Computed values

When Cs4SrNi3F12 (cesium strontium nickel fluoride) (R-3m, rhombohedral) is calculated with PBE+U, the largest single-site spin moment (m_max) is 1.840 μ_B.
We ran PET-OMat-S (machine-learned potential) on Ga2SbP2As (Imm2, orthorhombic) and found that its atomic volume is 23.7 Å^3/atom.
When FePt2Ni2 (Imm2) is calculated with PBEsol, the atomic volume is 12.7 Å^3/atom.
We ran MACE-MPA-0 (machine-learned potential) on Sc5InN6 (scandium indium nitride) (P2/m, monoclinic) (-1% uniaxial strain along [010]) and found that its lowest Γ-point phonon frequency excluding acoustic modes (imaginary reported as negative) is 124.9 cm-1.